Simulation summary

crystal & symmetry & theory & vibrational free energy F_vib at T = 300 K (SCPH, r²SCAN-corrected ML potential) [meV atom⁻¹] & V(300 K) from SCPH with an ML potential corrected to r²SCAN [Å³ per atom] & SCPH anharmonicity parameter σ at T = 300 K with an interatomic potential corrected to the r2SCAN+rVV10 level \\
\hline
cubic NaIrSe2 & #227 & self-consistent phonons (a learned potential corrected by r²SCAN+rVV10, on DFT's structure as the potential relaxed it when warm) & -21.0 & 19.93 & 0.21 \\